Within MS0, Zr on the Cu site in tetragonal BaCu₂O₂ (I4₁/amd, tetragonal) (1 out of 12) (remark: doubtful: the moment doesn't fit the electron count, so bands are partly filled on this k-mesh) is found to have a net spin moment of the cell of 0.556 μB and a largest spin moment on one atom of 0.315 μB. trigonal AgMnSe₂ (P3̄m1, trigonal) was studied in optB88-vdW, where its density of states within about 0.2 eV of the Fermi level equals 0.372 states/eV per atom, its mean Fermi velocity equals 3.688 10⁵ m/s, its spin polarisation near the Fermi level equals 98.16 % and its largest spin moment on one atom equals 4.024 μB. A neutral Y-on-Po antisite defect in cubic YPo (Fm3̄m, cubic) (periodic cell with 32 atoms) was studied in DFT (r2SCAN), where its density of states within about 0.4 eV of the Fermi level equals 0.709 states/eV per atom. Within DFT (r2SCAN), a neutral vacant Co site in trigonal CoCuAl₄ (P3m1, trigonal) (24-atom cell, μi = μi(pure element)) is found to have a formation energy of 1.45 eV. Within r2SCAN+rVV10, Fr2NaFeCl6 (Fm-3m) is found to have a magnetic moment of 0.50 μB/atom. The (100) surface of Ti2VGe2 (P4/mbm) (9.8 Å film) was studied in DFT (r2SCAN), where its work function equals 4.01 eV. tetragonal VW₂MoSi₈ (P4/mmm, tetragonal) was studied in r2SCAN+SOC, where its density of states within about 0.4 eV of the Fermi level equals 0.218 states/eV per atom. Within SevenNet-l3i5 (machine-learned potential), N on the O site (next to 1 Cd and 3 Zn) in trigonal Mg₂CdZnO₄ (P3m1, trigonal) (1 out of 16) is found to have a substitution energy of 4.05 eV. Within DFT-PBEsol, FeMnCo2Ni8 (P-31m) is found to have a density of states within about 0.4 eV of the Fermi level of 1.223 states/eV per atom, a spin polarisation near the Fermi level of -36.36 %, a shear modulus (Hill average) of 102.2 GPa, a Young's modulus (Hill average) of 264.6 GPa, an elastic constant C11 of 353.3 GPa and an elastic constant C12 of 157.3 GPa. LaAuO (P4/nmm) was studied in hybrid DFT (HSE06), where its calculated widest gap near the Fermi level equals 0.562 eV and its calculated gap between filled and empty levels equals 0.562 eV. A (110)-oriented surface of monoclinic Zr₈N₂O₃ (C2/m, monoclinic) (d_slab = 16.4 Å) was studied in vdW-DF-cx (remark: doubtful: it includes the strain energy of another functional's geometry), where its surface energy equals 2.38 J/m2. A neutral vacant N site in triclinic Zr₈ZnN₄ (P1̄, triclinic) (periodic cell with 26 atoms) was studied in DFT (r2SCAN), where its density of states within about 0.4 eV of the Fermi level equals 0.621 states/eV per atom.